Computed values

formula; space group; system; theory; remark; result
B20 cobalt monosilicide; P213, no. 198; dilute Sn solute; r2SCAN; it replaces Si; "enthalpy of solution at saturation 1.77 eV; change in volume on solute incorporation 9.7 Å³ per solute atom"
ZnGa2GeN4; I-42m; Ni on Zn's site; r2SCAN with HSE06 band edges; further charges may be stable; 300 K emission peak width (FWHM) for capture of a CBM electron by the +1 charge state 0.43 eV
AgCuHgSiS4; I-4, no. 82; Cu vacancy; r2SCAN with HSE06 band edges; -; "charge-state transition level (0/-1) referenced to the VBM 0.06 eV; charge-state transition level (0/-1) under the CBM 1.40 eV"
NiGa2SnO6; R3; (11-20) surface, ending in O over O and O, from the bulk band edges; HSE06; -; IP 8.88 eV
(11-2)-oriented triclinic ruthenium tetraphosphide surface; -; outermost layer P, subsurface P, 2 P, P, P and 3 Ru, from the bulk band edges; HSE06; -; IP 6.11 eV
(100)-oriented C15 lanthanum dialuminide surface; -; outermost layer a half-occupied layer of Al, subsurface La; r2SCAN; -; electron work function 3.15 eV
zinc blende beryllium selenide; -; neutral Be vacancy, Be-rich; r2SCAN; -; formation energy 4.02 eV
ordered Hf0.5Zr0.5O2; Pc, no. 7; Ga-La pair (Ga_Hf–La_Zr), an ordered alloy; HSE06; "some electrons of Ga_Hf–La_Zr(-4) may be the host's own; the host may rearrange around Ga_Hf–La_Zr(-4); some electrons of Ga_Hf(-3) may be the host's own; the host may rearrange around Ga_Hf(-3)"; E_bind (positive if bound) for Fermi level at the conduction band minimum -0.22 eV
wurtzite GaN; P63mc; Be on Ga's site next to Cd on Ga's site; HSE06; -; "E_bind (positive if bound) for Fermi level in the middle of the gap -0.37 eV; E_bind (positive if bound) for Fermi level at the conduction band minimum -0.37 eV; E_bind (positive if bound) for neutral pair from neutral constituents 0.38 eV"
(111)-oriented CsCl-type TiRu surface; -; outermost layer Ru, subsurface Ti; r2SCAN; -; electron work function 4.17 eV
Cu3Ga3SiSe8; P-4, no. 81; Al on the Si site; HSE06; -; "charge-state transition level (0/-1) referenced to the VBM 0.09 eV; charge-state transition level (0/-1) under the CBM 1.90 eV"
Sr4Ta2O9; P63/m; La on Sr's site, site 2b at 0 0 0; r2SCAN with HSE06 band edges; -; "zero-phonon line energy E_ZPL for capture of a hole by the defect with charge 0 4.78 eV; E_rel (h⁺ capture at q = 0) 1.20 eV; ⟨ħω⟩ (h⁺ capture, initial q = 0) 65 meV; lower limit of the Huang-Rhys parameter for hole capture at q = 0 18.6; classical barrier ΔE_b for non-radiative hole capture in the 0 charge state 2.67 eV; peak emission energy E_em for hole capture at charge 0 (if radiative) 3.58 eV"